With HSE06+SOC, we obtain for the InxGa1−xAs (x = 0.1875)–InxAl1−xAs (x = 0.3125) heterointerface (substrate: AlAs(110)) an electron barrier from In0.1875Ga0.8125As into In0.3125Al0.6875As of 0.256 eV, a hole barrier from In0.1875Ga0.8125As into In0.3125Al0.6875As of 0.297 eV, a calculated energy gap of In0.1875Ga0.8125As of 1.048 eV and a calculated energy gap of In0.3125Al0.6875As of 1.601 eV.
Calculations on the ZnxCd1−xS (x = 0.5625)–HgxZn1−xS (x = 0.5) heterointerface (substrate: GaAs(001)) with HSE06+SOC yield an electron barrier from Zn0.5625Cd0.4375S into Hg0.5Zn0.5S of -0.760 eV, a hole barrier from Zn0.5625Cd0.4375S into Hg0.5Zn0.5S of -0.259 eV, a calculated energy gap of Zn0.5625Cd0.4375S of 2.596 eV and a calculated energy gap of Hg0.5Zn0.5S of 1.577 eV.
Calculations on the In0.1875Al0.5625Ga0.25P–AlxGa1−xAs (x = 0.1875) heterointerface (substrate: GaAs(001)) with HSE06+SOC yield an electron barrier from In0.1875Al0.5625Ga0.25P into Al0.1875Ga0.8125As of 0.169 eV, a hole barrier from In0.1875Al0.5625Ga0.25P into Al0.1875Ga0.8125As of -0.599 eV, a calculated energy gap of In0.1875Al0.5625Ga0.25P of 1.965 eV and a calculated energy gap of Al0.1875Ga0.8125As of 1.534 eV.
With HSE06+SOC, we obtain for the AlAs1−xSbx (x = 0.1875)–Al0.8125Ga0.1875As0.5Sb0.5 heterointerface (substrate: InP(001)) an electron barrier from AlAs0.8125Sb0.1875 into Al0.8125Ga0.1875As0.5Sb0.5 of 0.338 eV, a hole barrier from AlAs0.8125Sb0.1875 into Al0.8125Ga0.1875As0.5Sb0.5 of -0.264 eV, a calculated energy gap of AlAs0.8125Sb0.1875 of 1.491 eV and a calculated energy gap of Al0.8125Ga0.1875As0.5Sb0.5 of 1.565 eV.